{"formula": "amorphous In-Ga-Zn oxide (In:Ga:Zn = 1:1:2)", "case": "O atom (bonded to 1 In, 1 Ga and 2 Zn at 1.86 to 2.31 Å), defect-free, quenched sample 5", "xc": "r2SCAN with semicore states", "remark": "such values missed their lab check; a learned potential made the glass", "¹⁷O C_Q [MHz]": 3.25}
{"formula": "bare W(110)", "case": "reaction Mo(CO)6 → Mo(CO)5* + CO* at a full inhibitor layer of trichloro(propyl)silane (bound by Si(nPr)Cl3 → SiC3H7* + 3 Cl*; 1.3 per nm²), 1.48 nm² cell", "xc": "rev-vdW-DF2//r2SCAN+rVV10", "remark": "not checked against measurements; the inhibitors move aside, over an unknown barrier", "reaction energy with the products still adsorbed, referenced to the separated reactants [eV]": -3.09}
{"formula": "Lu6MoSb2", "sg": "P-62m", "case": "r2SCAN structure", "xc": "PBEsol + Boltzmann transport with a constant mean free path", "remark": "not checked against measurements; without dispersion, so weakly bound layers or chains may lie too far apart", "orbital MR (B ⊥ I, Bλ = 100 T nm, three-axis average) [%]": 3.5, "orbital MR (B ⊥ I, Bλ = 1000 T nm, three-axis average) [%]": 150, "longitudinal Lorentz-force magnetoresistance Δρ/ρ0 (three-axis mean, B × mean free path = 100 T nm) [%]": 1.2, "longitudinal Lorentz-force magnetoresistance Δρ/ρ0 (three-axis mean, B × mean free path = 1000 T nm) [%]": 21}
{"formula": "CN-covered Al-terminated γ-TiAl(110)", "case": "1.37 nm² cell", "xc": "rev-vdW-DF2", "remark": "the surface itself rearranges; at best metastable in rev-vdW-DF2; may be far too high, as forms that rebuild the surface were set aside", "work function at an adsorbate density of 14.6 nm⁻² [eV]": 6.35, "average Bader charge per adsorbate at a coverage of 14.6 nm⁻² [e]": -1.94}
{"formula": "an isolated pair of neutral Ne and Cu atoms", "case": "lowest electronic state found, head-on collision, by centre-of-mass energy", "xc": "scalar-relativistic LDA", "remark": "not checked against measurements", "distance of closest approach at 1 eV [Å]": 1.717, "distance of closest approach at 3 eV [Å]": 1.499, "distance of closest approach at 10 eV [Å]": 1.269, "distance of closest approach at 30 eV [Å]": 1.063, "distance of closest approach at 100 eV [Å]": 0.829, "distance of closest approach at 300 eV [Å]": 0.607}
{"formula": "hcp Ru", "sg": "P63/mmc", "case": "Al on Ru's site", "xc": "r2SCAN", "remark": "the same calculation in PBEsol missed its lab check", "minimum principal component of the elastic dipole tensor (positive = expansive) [eV]": 0.2, "intermediate principal elastic dipole component (sign convention: positive = expansive) [eV]": 0.2, "largest eigenvalue of the defect force-dipole tensor (positive when the defect expands the lattice) [eV]": 3.9}
{"formula": "single adatom of Pb on a one-layer-thick MoS2 sheet", "xc": "rev-vdW-DF2", "remark": "the same calculation in r2SCAN+rVV10 missed its lab check on barriers", "lowest hopping diffusion barrier [eV]": 0.127}
{"formula": "a-In–Ga–Zn–O with cation ratio In:Ga:Zn = 1:2:1", "case": "Zn atom (bonded to 4 O; 3.97 Å from the defect) at an O vacancy holding two H (charge 0; as two H on metals; the missing O was bonded to 1 In, 2 Ga and 1 Zn; nearest metals Ga at 1.8 Å, Ga at 2.1 Å, In at 2.1 Å, Zn at 2.6 Å and Zn at 3.6 Å)", "xc": "r2SCAN", "remark": "not checked against measurements; a learned potential made the glass; with the core hole its sign may differ", "initial-state zinc 1s core-electron binding energy minus its mean value in the film without defects [eV]": -0.41, "defect-induced initial-state shift in the Zn 1s binding energy of the same atom [eV]": -0.08}
{"formula": "Mo-for-Ru substitution in amorphous Ru70Ta30", "case": "mean over sites", "xc": "RPBE on r2SCAN geometries", "remark": "the same calculation in r2SCAN missed its lab check; a learned potential made the glass; some hops differ from the host atom's; sites were chosen for an easy hop of the host's atom", "ΔQ relative to Ru self-diffusion (ΔEm − Eb, vacancy mechanism, Eb > 0 for attraction) [eV]": -0.29}
{"formula": "gas-phase reaction GaMe2(OEt) → GaMe2 + OEt", "xc": "a collision-limit estimate on CCSD(T)//PBE0-D3(BJ)", "remark": "not checked against measurements", "log10 of the upper-bound first-order rate constant (s⁻¹) in the high-pressure limit at 200 °C": -25.9, "log10 of the upper-bound first-order rate constant (s⁻¹) in the high-pressure limit at 300 °C": -18.0, "log10 of the upper-bound first-order rate constant (s⁻¹) in the high-pressure limit at 400 °C": -12.4}
{"formula": "a-Al2O3 with an OH site density of 7.2 sites/nm²", "case": "reaction O-H* + Ru(EtCp)2 → O-Ru(EtCp)* + EtCpH (Ru(EtCp)2 = bis(ethylcyclopentadienyl)ruthenium), 1.11 nm² cell", "xc": "r2SCAN+rVV10", "remark": "this method missed its lab check on barriers; one patch of a glass that a learned potential made; the slab has a lower form", "saddle-point energy relative to the isolated reactants [eV]": 0.87}
{"formula": "wurtzite gallium(III) nitride", "sg": "P6_3mc", "case": "Nb_Ga defect, charge +2", "xc": "r2SCAN", "off-centre shift of niobium relative to the lattice site [Å]": 0.04}